Calculated properties

Compound & Space group & Case & Method & Result \\
\hline
Na$_{4}$AgAlSn$_{2}$ & C2/m & +1% uniaxial strain parallel to [001] & GGA-PBEsol & total energy per atom referenced to zero strain 0.248 meV per atom; longitudinal stress in uniaxial tension (+) or compression (−) 0.421 GPa \\
ordered Sn$_{0.25}$Ge$_{0.75}$Te & Cm & +1.2% (001) biaxial strain & GGA-PBEsol & total energy per atom referenced to zero strain 1.537 meV per atom; average of the two in-plane principal stresses (tension taken as positive) 0.790 GPa \\